compound & symmetry & theory & result \\
\hline
USb2 & P4/nmm & r²SCAN+rVV10 & mean U Bader volume 22.4 Å³; mean Sb Bader volume 29.9 Å³ \\
La2PdSb2 & P63mc & r²SCAN+rVV10 & mean La Bader volume 23.6 Å³; mean Pd Bader volume 23.1 Å³; mean Sb Bader volume 37.5 Å³ \\
Zr2Tc & Cmcm & r2SCAN & mean Zr Bader volume 17.1 Å³; mean Tc Bader volume 24.5 Å³ \\
orthorhombic Na2PuCdSb2 & Pmc21, No. 26 & r²SCAN+rVV10 & mean Na Bader volume 10.7 Å³; mean Pu Bader volume 25.7 Å³; mean Cd Bader volume 24.3 Å³; mean Sb Bader volume 46.6 Å³ \\
triclinic Sb3SeS3 & P-1, No. 2 & r²SCAN+rVV10 & mean Sb Bader volume 24.2 Å³; mean Se Bader volume 34.6 Å³; mean S Bader volume 28.1 Å³ \\
tetragonal Hf4AlGe & I422, No. 97 & r2SCAN & mean Hf Bader volume 18.8 Å³; mean Al Bader volume 18.4 Å³; mean Ge Bader volume 24.3 Å³ \\
monoclinic CaAgZnCl5 & C2/c, No. 15 & r²SCAN+rVV10 & mean Ag Bader volume 23.0 Å³; mean Ca Bader volume 13.3 Å³; mean Zn Bader volume 12.5 Å³; mean Cl Bader volume 31.4 Å³ \\
Zr6NiZn5 & Immm & r2SCAN & mean Zr Bader volume 16.5 Å³; mean Ni Bader volume 19.9 Å³; mean Zn Bader volume 19.6 Å³ \\
trigonal NaBaNpBr6 & P-31c, No. 163 & r²SCAN+U & mean Na Bader volume 9.7 Å³; mean Ba Bader volume 29.6 Å³; mean Np Bader volume 22.2 Å³; mean Br Bader volume 44.9 Å³ \\
orthorhombic ZrGeTeSe3 & Cmc21, No. 36 & r²SCAN+rVV10 & mean Zr Bader volume 13.6 Å³; mean Ge Bader volume 17.9 Å³; mean Te Bader volume 33.0 Å³; mean Se Bader volume 30.1 Å³ \\
hexagonal Sc4AuC3 & P63/mmc, No. 194 & r2SCAN & mean Sc Bader volume 9.9 Å³; mean Au Bader volume 27.4 Å³; mean C Bader volume 17.3 Å³ \\
hexagonal Ta2Zn3Al & P63/mmc, No. 194 & r2SCAN & mean Ta Bader volume 17.5 Å³; mean Zn Bader volume 14.5 Å³; mean Al Bader volume 9.7 Å³ \\
tetragonal Sc2ZrRu5B2 & P4/mbm, No. 127 & r2SCAN & mean Sc Bader volume 10.1 Å³; mean Zr Bader volume 12.5 Å³; mean Ru Bader volume 18.1 Å³; mean B Bader volume 8.0 Å³ \\
Rb4Pa3UO12 & Im-3m & r2SCAN & mean Rb Bader volume 22.6 Å³; mean Pa Bader volume 15.7 Å³; mean U Bader volume 15.5 Å³; mean O Bader volume 15.1 Å³ \\
triclinic CaHPO4 (calcium hydrogen phosphate) & P1, No. 1 & r2SCAN & mean Ca Bader volume 12.0 Å³; mean H Bader volume 1.2 Å³; mean P Bader volume 2.8 Å³; mean O Bader volume 15.3 Å³ \\
rhombohedral Cu4Ti7S16 & R3m, No. 160 & r2SCAN & mean Cu Bader volume 12.8 Å³; mean Ti Bader volume 8.9 Å³; mean S Bader volume 23.8 Å³ \\
monoclinic Sc3OsC4 & C2/m, No. 12 & r2SCAN & mean Sc Bader volume 9.4 Å³; mean Os Bader volume 17.2 Å³; mean C Bader volume 11.8 Å³ \\
tetragonal Nb2RhPt & I4/mmm, No. 139 & r2SCAN & mean Nb Bader volume 13.4 Å³; mean Rh Bader volume 17.1 Å³; mean Pt Bader volume 19.7 Å³ \\
CdH2I2 & I4/mcm & r²SCAN+rVV10 & mean Cd Bader volume 21.7 Å³; mean H Bader volume 9.4 Å³; mean I Bader volume 47.4 Å³ \\
monoclinic Ca2MgRuO6 & C2/m, No. 12 & r2SCAN & mean Ca Bader volume 11.7 Å³; mean Mg Bader volume 4.3 Å³; mean Ru Bader volume 9.0 Å³; mean O Bader volume 12.8 Å³ \\
orthorhombic La3Co3In & Cmcm, No. 63 & r2SCAN & mean La Bader volume 24.5 Å³; mean Co Bader volume 20.4 Å³; mean In Bader volume 27.1 Å³ \\
monoclinic C9H16N2O4S & P21, No. 4 & r²SCAN+rVV10 & mean C Bader volume 7.7 Å³; mean H Bader volume 5.2 Å³; mean O Bader volume 18.3 Å³; mean N Bader volume 14.4 Å³; mean S Bader volume 7.8 Å³ \\
La2MgNi4Ge3 & P-4m2 & r2SCAN & mean La Bader volume 21.1 Å³; mean Mg Bader volume 6.3 Å³; mean Ni Bader volume 16.8 Å³; mean Ge Bader volume 19.6 Å³ \\
Pd5PtAl2 & Pbam & r2SCAN & mean Pd Bader volume 16.6 Å³; mean Pt Bader volume 19.9 Å³; mean Al Bader volume 6.8 Å³ \\